First-principles data

With DFT-PBEsol, we obtain for IrTiGe (P6₃/mmc) a bulk modulus of 211 GPa.
Calculations on ScAl3Ir4 (Im-3m) with PET-OMAD-S (machine-learned potential) yield a bulk modulus of 215 GPa.
With DFT-PBEsol, we obtain for LiTa2NbO8 (Cm) a bulk modulus of 126 GPa.
With DFT-PBEsol, we obtain for Ti3W3Al2C4 (P3m1) a bulk modulus of 226 GPa.
With DFT-PBEsol, we obtain for CdCu₂SiS₂Se₂ (Fmm2) a bulk modulus of 77 GPa.
With MACE-MPA-0 (machine-learned potential), we obtain for AgLi₂SbS₄ (I-42m) a bulk modulus of 32 GPa.
Calculations on Al₃InZn (Cm) with DFT-PBEsol yield a bulk modulus of 63 GPa.
Calculations on NbAlSrBaO₆ (F-43m) with PET-OMat-S (machine-learned potential) yield a bulk modulus of 161 GPa.
Calculations on Ni₂YMgP₂ (P-3m1) with SevenNet-l3i5 (machine-learned potential) yield a bulk modulus of 102 GPa.
Calculations on Ag₂ZnI₄ (silver tetraiodozincate) (P-42m) with optB88-vdW yield a bulk modulus of 17 GPa.
Calculations on ZnCsAs (P-6m2) with MACE-MPA-0 (machine-learned potential) yield a bulk modulus of 25 GPa.
With DFT-PBEsol, we obtain for GaBP₂ (R3m) a bulk modulus of 112 GPa.
With DFT-r2SCAN, we obtain for TcBa₂H₇ (Cm) a bulk modulus of 38 GPa.
Calculations on Zn₂Mg₂STe₃ (Pmm2) with SevenNet-0 (machine-learned potential) yield a bulk modulus of 43 GPa.
With PET-OMat-S+D3(BJ) (machine-learned potential), we obtain for SrSiN₂ (I-42d) a bulk modulus of 137 GPa.
With PET-OMAD-S (machine-learned potential), we obtain for HfRuRhAl (F-43m) a bulk modulus of 201 GPa.
With HSE12s, we obtain for In₂AgLiSe₂S₂ (C2) a bulk modulus of 43 GPa.
With DFT-PBEsol, we obtain for NbVAs₂P₂ (Cm) a bulk modulus of 149 GPa.
Calculations on Mo₃NbTaW (Cmm2) with PET-MAD-S 1.6 (machine-learned potential) yield a bulk modulus of 174 GPa.
Calculations on ZrHfPb₂O₆ (P1) with SevenNet-0 (machine-learned potential) yield a bulk modulus of 101 GPa.
Calculations on CrMgO₂ (P4/mmm) with DFT-PBEsol (remark: not the ground state) yield a bulk modulus of 144 GPa.
With SevenNet-0 (machine-learned potential), we obtain for Ta2AgCu5 (P4/mmm) a bulk modulus of 193 GPa.
With DFT-HSE06, we obtain for SnAu₇ (Fm-3m) a bulk modulus of 131 GPa.
With PET-MAD-S 1.6 (machine-learned potential), we obtain for BiIn₂RbI₆ (R3) a bulk modulus of 10 GPa.
Calculations on AuAgBa₂P₂ (P-6m2) with DFT-PBEsol yield a bulk modulus of 63 GPa.
With DFT-PBEsol, we obtain for LaCo2Sn2B (P4/mmm) (remark: doubtful: it relaxed to a cell whose proportions differ from the given one's by over 8%) a bulk modulus of 123 GPa.
With DFT-PBEsol, we obtain for InPtRh₂ (P4/mmm) a bulk modulus of 225 GPa.
Calculations on TiTa₂GeSi₅ (C2) with DFT-PBEsol yield a bulk modulus of 178 GPa.
With optPBE-vdW, we obtain for Al₂GaBSb₄ (Pm) a bulk modulus of 53 GPa.
With DFT-r2SCAN, we obtain for ScWN3 (P21/m) a bulk modulus of 143 GPa.
Calculations on AuLiPd₂Sc₂ (Amm2) with PET-MAD-S 1.6 (machine-learned potential) yield a bulk modulus of 92 GPa.
With DFT-r2SCAN, we obtain for SnSi₅ (P2/m) a bulk modulus of 84 GPa.